1. Pt3Cd [Cmmm]: DFT (r2SCAN) highest mode slope 2.3 cm-1/GPa, highest mode Gruneisen parameter 2.49, least Gruneisen parameter of modes from 50 cm-1 2.0, bulk modulus 213 GPa
2. B1 Cl6 Sc4 [Pbam], evaluated at temperature T = 600 K: DFT (r2SCAN) median speed (heat carriers along the best direction) 2.3 km/s, median lifetime (heat carriers along the best direction) 3.6 ps
3. ordered ZnSn0.5Ge0.5As2 [I-4]: DFT (r2SCAN) isochoric specific heat at 298 K 0.301 J/(g K)
4. Cu1 O1 Sc1 Se1 [P4/nmm]: DFT (r2SCAN) rms displacement along one axis at 0 K (Cu) 0.054 Å, rms displacement along one axis at 0 K (Sc) 0.045 Å, rms displacement along one axis at 0 K (O) 0.054 Å, rms displacement along one axis at 0 K (Se) 0.044 Å